Computed values

PBEsol (partly with r2SCAN force constants) + T-matrix and Boltzmann transport run on magnesia (No. 225), interstitial P, defects of charge -1 at 1 × 10²⁰ cm⁻³, no scattering by free electrons or holes (remark: the same calculation in r2SCAN missed its lab check on dopants that give free carriers; the defect's scattering is probably a little low) finished: reduction of the lattice thermal conductivity at 300 K = 42 %, added thermal resistivity at 300 K = 14 m K/kW